Cl6 Cs1 In1 Tl2 (space group #146) was studied in optB88-vdW (remark: doubtful: the result may owe much to the strain of another method's geometry), where its calculated band-gap energy equals 3.48 eV.

CaZrSiGeO7 (space group P1) was studied in DFT-HSE06, where its calculated band-gap energy equals 6.43 eV.